Simulation summary

| Crystal | Space group | Case | Method | Remark | Result | experiment |
|---|---|---|---|---|---|---|
| SrZnOTe | P63mc | - | AM05 | - | lowest optical phonon at the zone centre (negative if imaginary) 36.60 cm⁻¹; mean electronic relative permittivity 6.154; long-wavelength refractive index (mean over directions) 2.481; birefringence (extraordinary less ordinary index) -0.384 | - |
| tantalum tungsten germanide TaWGe | P4/nmm, tetragonal | - | GGA-PBEsol | - | lowest optical phonon at the zone centre (negative if imaginary) 80.19 cm⁻¹ | - |
| Zr-Fe-Al compound Zr$_2$Fe$_2$Al | Immm, orthorhombic | - | SevenNet-l3i5 (machine-learned potential) | - | lowest optical phonon at the zone centre (negative if imaginary) 130.3 cm⁻¹ | - |
| Ga2AlPTe3 | Cm | - | GGA-PBEsol | - | lowest optical phonon at the zone centre (negative if imaginary) 30.57 cm⁻¹ | - |
| Cd2OSe | P3m1 | at 1 GPa | r²SCAN | - | lowest optical phonon at the zone centre (negative if imaginary) 31.78 cm⁻¹ | - |
| CsScGeBr6 | P312 | at 2 GPa | r²SCAN | - | lowest optical phonon at the zone centre (negative if imaginary) -26.27 cm⁻¹; mean electronic relative permittivity 3.853; long-wavelength refractive index (mean over directions) 1.963 | - |
| MgCdInBi | Pmmm | -2.4% uniaxial strain along [001] | GGA-PBEsol | - | lowest optical phonon at the zone centre (negative if imaginary) 12.40 cm⁻¹ | - |
| Ga5P3Sb2 | R3m | - | PET-MAD-S 1.6 (machine-learned potential) | - | lowest optical phonon at the zone centre (negative if imaginary) 39.80 cm⁻¹ | - |
| infinite-layer SrCuO$_2$ | - | uniaxially strained by +2.25% along [100], zero transverse strain | HSEsol | - | lowest optical phonon at the zone centre (negative if imaginary) 151.3 cm⁻¹ | - |
| Ta$_2$AlC MAX phase | - | under biaxial strain of -3% in the (11$\bar{2}$0) plane, other dimensions fixed | PET-MAD-S 1.6 (machine-learned potential) | - | lowest optical phonon at the zone centre (negative if imaginary) 67.41 cm⁻¹ | - |
| γ-germanium telluride | - | - | r2SCAN+rVV10 | doubtful: a label or description may not fit the structure that was computed | lowest optical phonon at the zone centre (negative if imaginary) 27.69 cm⁻¹ | - |
| sodium niobium sulfide NaNbS$_3$ | Amm2, orthorhombic | - | PET-OMAD-S (machine-learned potential) | - | lowest optical phonon at the zone centre (negative if imaginary) -49.03 cm⁻¹ | - |
| SnGe12Si3 | P3m1 | - | PET-OMAD-S (machine-learned potential) | - | lowest optical phonon at the zone centre (negative if imaginary) 26.42 cm⁻¹ | - |
| Nb3Sc2Zn | P4/mmm | - | PET-OMat-S (machine-learned potential) | - | lowest optical phonon at the zone centre (negative if imaginary) 61.02 cm⁻¹ | - |
| CrB-type YGe | Cmcm | - | SevenNet-l3i5 (machine-learned potential) | - | lowest optical phonon at the zone centre (negative if imaginary) 63.91 cm⁻¹ | - |
| zinc selenide | - | ε_[001] = +1.5%, uniaxial | r²SCAN | - | lowest optical phonon at the zone centre (negative if imaginary) 202.4 cm⁻¹; mean electronic relative permittivity 6.415; long-wavelength refractive index (mean over directions) 2.533 | unstrained ZnSe (F-43m): electronic permittivity = 5.7, refractive index = 2.62 (average index, visible) |
| yttrium palladium telluride Y$_2$PdTe | R3m, rhombohedral | - | PET-OMat-S (machine-learned potential) | - | lowest optical phonon at the zone centre (negative if imaginary) 88.68 cm⁻¹ | - |
| Sc-Ni-Bi compound Sc$_2$NiBi | Amm2, orthorhombic | - | HSE | - | lowest optical phonon at the zone centre (negative if imaginary) 80.07 cm⁻¹ | - |
| In3Ga2P2Sb3 | R3m | -0.5% uniaxial strain along [0001] | GGA-PBEsol | - | lowest optical phonon at the zone centre (negative if imaginary) 26.60 cm⁻¹ | - |
| silicon monosulfide | Cmc2$_1$, orthorhombic | under biaxial strain of +3% in the (010) plane, other dimensions fixed | LDA | doubtful: the cell's symmetry or starting geometry may have kept it from a lower structure | lowest optical phonon at the zone centre (negative if imaginary) -39.26 cm⁻¹ | - |
| B5N4Sb | I-4m2 | - | SevenNet-l3i5 (machine-learned potential) | - | lowest optical phonon at the zone centre (negative if imaginary) 66.13 cm⁻¹ | - |
| Al3 As1 N2 | I$\bar{4}$m2, tetragonal | cell parameters taken from Al$_3$N$_2$P | HSE | - | lowest optical phonon at the zone centre (negative if imaginary) 139.5 cm⁻¹ | - |
| SrMgZnGa2 | I-4m2 | - | r²SCAN | - | lowest optical phonon at the zone centre (negative if imaginary) 95.06 cm⁻¹ | - |
| platinum silver boride Pt$_2$AgB | R3m, rhombohedral | - | GGA-PBEsol | - | lowest optical phonon at the zone centre (negative if imaginary) 69.40 cm⁻¹ | - |
| hafnium vanadium germanide HfVGe$_4$ | C2/m, monoclinic | - | r²SCAN | - | lowest optical phonon at the zone centre (negative if imaginary) 104.7 cm⁻¹ | - |
| Fr2TlScCl6 | Fm-3m | - | PBE0-1/3 | - | lowest optical phonon at the zone centre (negative if imaginary) -28.35 cm⁻¹ | - |
| In2 P4 Si1 Zn1 | I$\bar{4}$2m, tetragonal | - | B3LYP+SOC | - | lowest optical phonon at the zone centre (negative if imaginary) 90.14 cm⁻¹ | - |
| Hf-Zr-Zn-In compound HfZrZnIn | I4/mmm, tetragonal | under 15 GPa | HSE | - | lowest optical phonon at the zone centre (negative if imaginary) 93.09 cm⁻¹ | - |
| S1 Se2 Si2 Te1 | Cm, monoclinic | - | HSE06+D3(BJ) | - | lowest optical phonon at the zone centre (negative if imaginary) 61.11 cm⁻¹ | - |
| Ba-Pd compound Ba$_2$Pd | I4/mmm, tetragonal | cell parameters taken from Sr$_2$Pd | MACE-MPA-0 (machine-learned potential) | - | lowest optical phonon at the zone centre (negative if imaginary) 42.36 cm⁻¹ | - |
| Ge1 Nb4 Si3 Te4 | I$\bar{4}$2m, tetragonal | - | rVV10 | - | lowest optical phonon at the zone centre (negative if imaginary) 69.36 cm⁻¹ | - |
| Ca3SiO | Imma | -1.2% uniaxial strain along [010] | r²SCAN | - | lowest optical phonon at the zone centre (negative if imaginary) 14.86 cm⁻¹ | - |